KAgBr2 (space group P-3m1, trigonal) ((0001) in-plane biaxial strain of -1.5%) was studied in PBEsol, where its E_strain equals 1.896 meV atom⁻¹ and its ⟨σ∥⟩ (tension positive) equals -0.694 GPa.
Within r2SCAN, chalcopyrite silver gallium selenide (space group I-42d, tetragonal) ((001) in-plane biaxial strain of -3.6%) is found to have an E_strain of 11.52 meV atom⁻¹ and a ⟨σ∥⟩ (tension positive) of -2.124 GPa.
Within PET-OMat-S (machine-learned potential), RuNiAl4 (space group R-3m, rhombohedral) ((10-10) in-plane biaxial strain of +3%) is found to have an E_strain of 13.68 meV atom⁻¹ and a ⟨σ∥⟩ (tension positive) of 4.384 GPa.
ordered SnS1.25Se0.75 (space group P3m1, trigonal) ((0001) in-plane biaxial strain of +0.8%) was studied in MACE-MPA-0+D3(BJ) (machine-learned potential), where its E_strain equals 1.356 meV atom⁻¹ and its ⟨σ∥⟩ (tension positive) equals 1.129 GPa.